At the ωB97M-V/C-PCM//B3LYP-D4 level, wet-chemical Si-H bond oxidation by aqueous H2O2 in a Si(GeH3)(OH)2-H cluster representing SiGe (stepwise oxidative pathway, 1 M etchant, 3 added explicit waters) (remark: this method missed its lab check) shows a relative Gibbs energy of the pre-reactive complex (25 °C, separated reactants as zero) of 20.7 kJ mol⁻¹, a ΔG(separated reactants → intermediate adduct) at 25 °C of 81.2 kJ mol⁻¹, a ΔG(25 °C) for separated reactants → TS2 (Si–H and O–O cleavage with H–O formation and H transfer) of 122.5 kJ mol⁻¹ and a ΔG(separated reactants → product complex) at 25 °C of -436.5 kJ mol⁻¹.